First-principles data

optB88-vdW//rev-vdW-DF2 run on reaction of adsorbed Si2H6 with adsorbed Br to give adsorbed SiH3SiH2 and HBr on the Si-terminated hexagonal MoSi2(10-11) surface (remark: the same calculation in rev-vdW-DF2 missed its lab check; the surface itself rearranges) finished: reaction barrier referenced to the separately adsorbed reactants = 1.73 eV
HSE06-D3(BJ)//r2SCAN+rVV10 run on hydroxylated monoclinic ZrO2(-111) with 4.5 bridging OH nm⁻², reaction butanal → C4H7O* + H* (as an enolate), 1.33 nm² supercell (remark: not checked against measurements) finished: reaction energy before product desorption, relative to the separated reactants = -1.06 eV
ωB97M-V//ωB97X-D3(BJ) run on gaseous V(NH2)3, name: triamidovanadium finished: change in cation energy upon geometry optimization from the neutral structure = -0.67 eV
PBEsol at r2SCAN's lattice run on β-silicon nitride, titanium-magnesium pair (Ti_Si–Mg_Si), charge -2, C1 symmetry, local vibrational mode: the 2nd highest of 4, mostly of atoms other than the defect's Mg (remark: may lie within the host's longitudinal optical band) finished: harmonic wavenumber = 1173 cm⁻¹
PBE0-D3(BJ)//ωB97X-D3(BJ) run on gas-phase dissociative electron attachment e⁻ + Si(SiMe3)F2 → Si(SiMe3)F + F⁻ (remark: not checked against measurements) finished: E_th (thermochemical, 0 K) = 2.39 eV
rev-vdW-DF2//r2SCAN+rVV10 run on AlN(10-10), with one NH2 on each top Al and one H on each top N, after replacing 6.5 NH2 per nm² by Cl, reaction NH2(surface) + 1/2 Cl2(g) → Cl(surface) + 1/2 N2(g) + H2(g), 0.93 nm² cell (remark: not checked against measurements) finished: mean energy of reaction for building up this coverage from zero = -0.78 eV
RPBE-D3//r2SCAN+rVV10 run on BCl3 adsorbate on hydroxylated rutile SnO2(110) with surface densities of 4.7 nm⁻² terminal OH and 4.7 nm⁻² bridging OH, adsorbed as the whole molecule, 0.78 per square nanometre (remark: not checked against measurements; depends on the slab's thickness) finished: E_ad (negative values indicate attraction to the surface) = -0.93 eV
r2SCAN+rVV10 run on bare TiSi2(001) in the C54 phase, reaction MoCp2H2 → C10H11Mo* + H* (by C-H scission, with further changes of bonds; MoCp2H2 = bis(cyclopentadienyl)dihydridomolybdenum), 1.57 nm² supercell (remark: the slab has a lower form) finished: C–H separation at the saddle point for the bond that breaks = 1.56 Å, lower bound on the saddle-point imaginary frequency = 957 cm⁻¹
r2SCAN run on hydrogen interstitial (H_i) in amorphous In-Zn oxide with In:Zn = 1:3, q = +1, O–H group with O–Zn = 2.06, 2.07 Å, O–In = 2.18 Å, H···O = 1.96 Å to the next O (remark: a learned potential made the glass; this method's wavenumbers just missed their lab check) finished: harmonic O-H stretching frequency = 3455 cm⁻¹, O-H bond length = 0.979 Å, net atomic charge of H from Bader analysis = 0.58 e
PBE0-D3(BJ)//ωB97X-D3(BJ) run on I atom elimination from NOI upon gas-phase electron capture to leave the NO⁻ anion (remark: not checked against measurements) finished: E_th (thermochemical, 0 K) = 0.54 eV
r2SCAN with HSE06 band edges run on YAl3N4 [Cm, no. 8], arsenic-on-aluminum substitution (As_Al), ordered alloy, Wyckoff position 2a, coordinated by 4 N at an average distance of 1.96 Å (remark: the host's gap may be too narrow) finished: charge-state transition level (0/2+) referenced to the VBM = 1.88 eV, charge-state transition level (0/2+) under the CBM = 1.83 eV, charge-state transition level (2−/0) referenced to the VBM = 2.91 eV, charge-state transition level (2−/0) under the CBM = 0.80 eV
ωB97M-V/SMD//B3LYP-D4 run on the second transition state in the aqueous cleavage of the Si-N bond of Si(NHSiH3)2(NH2)-NHSiH3 (a cluster model of silicon nitride) by F⁻, 3 further explicit waters, etchant at 1 mol/L, associative path; at this point: H transfer finished: Wiberg bond index (WBI) for the Si-N bond to the departing group = 0.47, intrinsic atomic orbital partial charge on the central silicon atom = 1.74 e, IAO partial charge of the leaving nitrogen atom = -1.02 e
DD-r2SCAN run on MgO [Fm-3m], Cr on Mg's site, in its lowest form at each charge (remark: the supercell may bias an open shell's anisotropy; not checked against measurements) finished: principal value of the isotropic elastic dipole tensor, P, for q = +1 and E_F = E_VBM (positive = expansive) = -0.8 eV
optB88-vdW//rev-vdW-DF2 run on conversion of the adsorbed aluminum complex Al(acac)I2 to AlI2* and acac* on Al3Sc(111) terminated by a plane of aluminum and scandium atoms, acac: acetylacetonate (remark: the same calculation in rev-vdW-DF2 missed its lab check) finished: activation barrier relative to the adsorbed reactant = 0.74 eV, energy of the activated complex relative to the reactant in the gas phase = -1.70 eV
r2SCAN+rVV10 run on bare TiN(100), O atom (bonded to C and Si, and to Ti of the surface) of intact adsorbed SiMe3(OMe), coverage 0.86 per nm² finished: bonded O–C distance = 1.44 Å, bonded O–Si distance = 1.69 Å, d(O–Ti_surf) = 2.38 Å, height above the topmost non-hydrogen atom of the adsorbate-free surface = 2.3 Å
r2SCAN run on C_Si + H near the 4H-SiC/SiO2 interface (polar faces), 4H-SiC(0001) Si-face/SiO2, interface no. 1, 5.8 Å on the semiconductor side (remark: one site in one model; the passivant doesn't stay bonded at the defect; this method missed its lab check) finished: r(C-H) at charge 0 = 1.096 Å, ω_e of the C-H stretch, charge state 0 = 2856 cm⁻¹, anharmonic ν(C-H), q = 0 = 2605 cm⁻¹, harmonic C–deuterium stretch wavenumber, q = 0 = 2097 cm⁻¹, anharmonic C-D stretch wavenumber at charge state 0 = 1965 cm⁻¹
LAK on r2SCAN geometries run on amorphous In-Ga-Zn-O (In:Ga:Zn = 4:1:1), Ga atom (bonded to 4 O at 1.79 to 1.92 Å), sample 2, generated by quenching, no defect introduced (remark: such values missed their lab check; a learned potential made the glass) finished: gallium-71 quadrupolar coupling C_Q = 18.6 MHz
LDA run on layered hexagonal polymorph of AlN (kept unbuckled) containing 8.33% beryllium in its cation sublattice and 8.33% oxygen in its anion sublattice, no applied stress, one SQS realization with cell contents Al44Be4N44O4 (remark: not checked against measurements) finished: unit-cell parameter a = 3.248 Å, c = 4.098 Å
ωB97X-D3(BJ) run on gas-phase ligand-exchange reaction TaCl5 + AlH(CH3)2 → TaHCl4 + Al(CH3)2Cl finished: bond length r(Ta–Cl) (reactant 1, reacting bond) = 2.27 Å, Ta–Cl Mayer bond order in the first reactant (reacting bond) = 1.22, Hirshfeld partial charge on the Ta atom of the first reactant = 0.61 e, Al–H bond length (reacting bond, second reactant) = 1.59 Å, Mayer bond order of the reacting Al-H bond in the second reactant = 0.94, Al Hirshfeld charge (reactant 2) = 0.55 e
r2SCAN+rVV10//rev-vdW-DF2 run on Mo(C6H6)(CO)* → Mo(C6H6)* + CO* on Mo(110) precovered with 8.0 O atoms/nm², surface cell area 1.12 nm² (remark: the same calculation in rev-vdW-DF2 missed its lab check on clean surfaces' barriers; the barrier may be too high, as the path starts above the reactants' lowest state; the layer rearranges into a higher form than its reference, and a lower one may exist) finished: E_TS − E(separately adsorbed products) = 0.62 eV
ωB97M-V/SMD//B3LYP-D4 with 12 explicit outer waters and a learned potential's vibrations run on aqueous conversion of [Cu(SO4)2(H2O)4]²⁻ (octahedral, doublet, ligand bound by 2 sulfuryl O) to [Cu(SO4)2(H2O)3]²⁻ (square pyramidal, doublet, ligand bound by 2 sulfuryl O), balanced by liquid water; ligand, in any protonation state: sulfate (remark: not checked against measurements; unsure by about 10 kJ/mol) finished: change in standard Gibbs free energy at 25 °C = 9.0 kJ/mol
LDA run on vacancy-compensated Hf-doped rocksalt AlN (Hf on 18.8% and vacancies on 6.25% of all cation sites), no applied stress, one SQS realization with cell contents Al36Hf9N48 (remark: not checked against measurements) finished: unit-cell parameter a = 4.143 Å
HISS run on V_O near the m-HfO2(001)/a-SiO2 interface, 3.4 Å into the monoclinic HfO2 from interface 1, at a site bonded to 3 Hf, Fermi level at the VBM of monoclinic HfO2, against O2 molecules (remark: one site in one model; the defect moves or rebonds away from this site; not checked against measurements) finished: formation energy, charge state +2 = -3.26 eV
rev-vdW-DF2 run on formation of Mo(NH2)* and F* from Mo(NH2)F* on the Mo/N-terminated β-Mo2N(001) slab (remark: this method puts whole depositions too far uphill) finished: reaction energy with each species adsorbed separately = 0.79 eV
HSE06 + transition-state theory with r2SCAN prefactors run on interstitial H in amorphous In-Zn oxide (In:Zn = 1:1), 162-atom sample no. 1 (remark: a learned potential made the glass; the activation energy is too high, to judge by measurements) finished: log10 diffusion coefficient (cm²/s) of the defect with charge +1 at T = 100 °C = -16.2, log10 diffusion coefficient (cm²/s) of the defect with charge +1 at T = 200 °C = -13.1, log10 diffusion coefficient (cm²/s) of the defect with charge +1 at T = 300 °C = -11.1, log10 diffusion coefficient (cm²/s) of the defect with charge +1 at T = 400 °C = -9.8
a collision-limit estimate on r2SCAN-D4//PBE0-D3(BJ) run on gas-phase reaction MnCp(CO)2(PF3) → MnCp(CO)(PF3) + CO (remark: not checked against measurements; a ground state's spin is unsure) finished: common logarithm of an upper bound on the high-pressure-limit rate constant in s⁻¹ at 200 °C = -8.3, common logarithm of an upper bound on the high-pressure-limit rate constant in s⁻¹ at 300 °C = -3.5, common logarithm of an upper bound on the high-pressure-limit rate constant in s⁻¹ at 400 °C = -0.2
rev-vdW-DF2 run on Ru(C2H5)Cp(CO) adsorbed on Ru(0001) (remark: this method missed its lab check; some starts fell apart, so it may be short-lived) finished: formation energy (reference phases: Ru(s), CH4(g), H2O(g), H2(g)) = 7.08 eV
HSE06 run on interstitial H atom in the vicinity of the a-Al2O3/a-InGaZnO4 interface, 2.2 Å from interface 2 in a-InGaZnO4, bonded to 1 O for q = +1 and to 1 In for q = -1 (remark: one site in one model) finished: net spin magnetic moment in charge state +1 = 0.00 μ_B, distance from the H atom to its nearest bonded neighbor, O, in the +1 charge state = 0.988 Å, IAO charge on the hydrogen atom (q = +1) = 0.38 e
harmonic transition-state theory on RPBE//rev-vdW-DF2 run on step Cu(P(CH3)3)* → Cu* + P(CH3)3* on the Al-terminated θ-CuAl2(001) surface (remark: the surface itself rearranges) finished: log10 of the reverse reaction rate per site in s⁻¹ at unit coverages and 300 °C = 10.6
HSE06 on r2SCAN geometries run on a-In-Zn-O (cation ratio In:Zn = 1:5), O atom (neighbours Zn at 1.97 Å (which has 4 O), Zn at 2.03 Å (5 O), In at 2.21 Å (6 O), In at 2.22 Å (6 O); 3.74 Å from the defect) at an O vacancy (charge +2; the missing O was bonded to 3 In; nearest metals In at 2.1 Å, In at 2.3 Å, In at 2.9 Å, Zn at 2.9 Å and Zn at 3.1 Å) (remark: such values missed their lab check; a learned potential made the glass; includes a lasting rearrangement of the glass) finished: ¹⁷O QCC (C_Q) = -2.92 MHz, electric field gradient asymmetry parameter = 0.36
r2SCAN run on an O vacancy near the interface of amorphous SiO2 on amorphous InGaZnO4, 0.8 Å into the amorphous InGaZnO4 from interface 1 (remark: one site in one model; one charge is only metastable; the glass itself may hold the carrier; the same calculation in HSE06 missed its lab check) finished: defect level (+1/0) above E_V of a-InGaZnO4 = 1.76 eV
r2SCAN run on Hf0.5Zr0.5O2:Ce (Pca2₁, Ce on 6.25% of cation sites), epitaxially strained to the (111) plane of the polar phase at +3% biaxial strain, in its own lowest-energy orientation, single Hf15Zr15Ce2O64 SQS (remark: not checked against measurements) finished: energy difference from the polar Pca2_1 film, E − E_film(Pca2_1) = 0.0 meV per formula unit